Calculated properties

Q: What does r2SCAN+rVV10 give for C10H13BiCl2O2 [P-1, triclinic]?
A: The hole mass (at 8° from a) is 2.3 m_e, the hole mass (at 21° from b) is 4.6 m_e and the hole mass (normal to the ab plane) is 19 m_e.

Task: estimate the r2SCAN result for Sr2CuO6H6 [P21/c, monoclinic].
Answer: hole mass (at 22° from the normal to the bc plane) 13 m_e, hole mass (along b) 18 m_e and hole mass (at 2° from [10−1]) 31 m_e

Q: What does r2SCAN give for Li4P2O8·4H2O [P21/c, monoclinic]?
A: The hole mass (along b) is 10 m_e.

Q: What does r2SCAN+U+rVV10 give for VTl2LiCl5 [Cmc21, orthorhombic]?
A: The hole mass (along a) is 2.7 m_e and the hole mass (along c) is 4.9 m_e.

Task: estimate the r2SCAN+rVV10 result for CH3LaO7S [P43].
Answer: hole mass (in the ab plane) 9.0 m_e and hole mass (along c) 3.0 m_e

Task: estimate the r2SCAN+U result for NiSnS2O8 [C2/m, monoclinic].
Answer: hole mass (along b) 1.7 m_e, hole mass (at 2° from [10−1]) 3.7 m_e and hole mass (at 4° from [101]) 14 m_e

Task: estimate the r2SCAN+U result for V4SrO10 [P-1, triclinic].
Answer: hole mass (at 17° from b) 2.5 m_e and hole mass (at 17° from the normal to the bc plane) 5.9 m_e

Q: What does r2SCAN+rVV10 give for C2H8Cl2CoN4S2 [Cc]?
A: The hole mass (at 2° from a) is 2.6 m_e, the hole mass (at 2° from the normal to the ab plane) is 12 m_e and the hole mass (along b) is 21 m_e.

Task: estimate the r2SCAN result for Yb2CuS2O14Te2 [P-1, triclinic].
Answer: hole mass (along c) 15 m_e

Q: What does r2SCAN+rVV10 give for ZnHgTe2 [Pmc21, orthorhombic]?
A: The hole mass (along a) is 0.24 m_e, the hole mass (along b) is 0.86 m_e and the hole mass (along c) is 1.1 m_e.

Q: What does r2SCAN+U give for Ti13O22 [P-1, triclinic]?
A: The hole mass (at 13° from [11−1]) is 33 m_e and the hole mass (at 18° from the normal to the ac plane) is 47 m_e.

Task: estimate the r2SCAN result for IrSc2O6 [P42/mnm, tetragonal].
Answer: hole mass (in the ab plane) 1.2 m_e and hole mass (along c) 2.9 m_e

Task: estimate the r2SCAN+rVV10 result for C20H22CuN4O8 [P-1].
Answer: hole mass (at 15° from [011]) 2.0 m_e, hole mass (at 20° from [01−1]) 2.5 m_e and hole mass (at 6° from the normal to the bc plane) 20 m_e

Task: estimate the r2SCAN result for Cs2WO8 [P21/c, monoclinic].
Answer: hole mass (along b) 36 m_e

Task: estimate the r2SCAN+rVV10 result for MgCaRaAs2 [Cmc21, orthorhombic].
Answer: hole mass (along c) 0.20 m_e, hole mass (along a) 1.4 m_e and hole mass (along b) 1.7 m_e

Task: estimate the r2SCAN result for CsAlBP2O8(OH) [P21/c].
Answer: hole mass (at 2° from c) 4.4 m_e and hole mass (along b) 35 m_e

Task: estimate the r2SCAN result for V2ZrBaO8 [P-3m1, trigonal].
Answer: hole mass (in the ab plane) 1.5 m_e

Q: What does r2SCAN+U give for MnCuSr3O6 [C2/c, monoclinic]?
A: The hole mass (along c) is 4.8 m_e and the hole mass (normal to the bc plane) is 13 m_e.

Q: What does r2SCAN give for MgCu2SiSe2S2 [C2, monoclinic]?
A: The hole mass (at 19° from c) is 1.1 m_e, the hole mass (along b) is 1.2 m_e and the hole mass (at 19° from the normal to the bc plane) is 1.3 m_e.

Task: estimate the r2SCAN+U+rVV10 result for Mn3Fr2Cl8 [C2/m, monoclinic].
Answer: hole mass (along c) 6.7 m_e

Q: What does r2SCAN+rVV10 give for AuCl2 [P-1]?
A: The hole mass (at 3° from a) is 0.85 m_e, the hole mass (at 24° from [011]) is 7.0 m_e and the hole mass (at 23° from [01−1]) is 18 m_e.

Task: estimate the r2SCAN result for CaSe2O6 [P21/c, monoclinic].
Answer: hole mass (at 16° from the normal to the bc plane) 2.2 m_e, hole mass (along b) 3.8 m_e and hole mass (at 16° from c) 7.8 m_e

Q: What does r2SCAN+rVV10 give for TaTl2RbSe4 [I-42m, tetragonal]?
A: The hole mass (in the ab plane) is 0.53 m_e and the hole mass (along c) is 1.4 m_e.

Task: estimate the r2SCAN+rVV10 result for C13H19NO [Cc, monoclinic].
Answer: hole mass (at 12° from [10−1]) 4.5 m_e, hole mass (at 22° from the normal to the ab plane) 12 m_e and hole mass (along b) 32 m_e